compound	space group	system	method	remark	result
Cu2GaAlS4	No. 82	at T = 600 K	DFT (r2SCAN)	-	frequency at which the normalised accumulated lattice thermal conductivity reaches 50% 35 cm⁻¹; frequency at which the normalised accumulated lattice thermal conductivity reaches 90% 63 cm⁻¹
K4CaU3O12	No. 229	free carriers (electrons)	r²SCAN + spin-orbit coupling	The undoped crystal's own electrons and holes change the coefficient by 10 μV/K or more up to 10¹⁸ per cm³ at 900 K, and the second set's often at heavier doping and lower temperature too. Those values hang on the gap, and on giving electrons and holes the same relaxation time. r2SCAN usually makes a gap too narrow; The electrons are so heavy that they may hop rather than move in bands, which the calculation assumes	absolute Seebeck coefficient S(T = 600 K) at doping level N = 1e+18 cm⁻³ -844 uV/K; absolute Seebeck coefficient S(T = 600 K) at doping level N = 1e+19 cm⁻³ -646 uV/K; absolute Seebeck coefficient S(T = 600 K) at doping level N = 1e+20 cm⁻³ -448 uV/K; absolute Seebeck coefficient S(T = 600 K) at doping level N = 1e+21 cm⁻³ -252 uV/K
Al(IO3)3	No. 173	at T = 600 K	DFT (r2SCAN)	-	κ_L ∥ a (within one 100 nm grain) 1.2 W/m·K; grain-interior phonon thermal conductivity parallel to b at 100 nm grain size 1.2 W/m·K; c-axis lattice thermal conductivity of a single 100 nm grain 1.1 W/m·K
Ca2MnVO6	No. 11	-	hybrid DFT (HSE06)	-	high-frequency relative permittivity 5.93; index of refraction (n) 2.44; birefringence Δn 0.120; sub-bandgap reflectance 0.175; electronic polarisability 16.2 Å³ per formula unit